First-principles data

At the PBEsol level, rhombohedral ordered Sc0.4In0.4Al0.2N (space group R3m) (pressurized to 20 GPa) shows an effective mass of electrons of 0.60 m0.
At the r²SCAN+D4+SOC level, monoclinic C2P2O6S2 (space group C2/c) (pressurized to 6 GPa) shows an effective mass of electrons of 1.14 m0.
According to rev-vdW-DF2, orthorhombic thiophosphoryl trifluoride (space group Pmn2_1) (pressurized to 8 GPa) has an effective mass of electrons of 0.65 m0.
At the AM05 level, monoclinic Y2SSe2 (space group C2/m) (remark: doubtful) shows an effective mass of electrons of 0.38 m0.
At the r²SCAN+D3(BJ) level, monoclinic C8H12 (space group C2/c) (remark: doubtful) shows an effective mass of electrons of 1.63 m0.
At the HSE06 level, zircon-type ytterbium arsenate shows an effective mass of electrons of 0.42 m0.
According to rVV10, C2H7NS (space group Cc) (at 3 GPa) (remark: doubtful: two programs disagree under rVV10) has an effective mass of electrons of 1.05 m0.
According to LDA, tetragonal ordered Sr2Zn0.5Cd0.5Pb2OS6 (space group P-4) has an effective mass of electrons of 0.17 m0.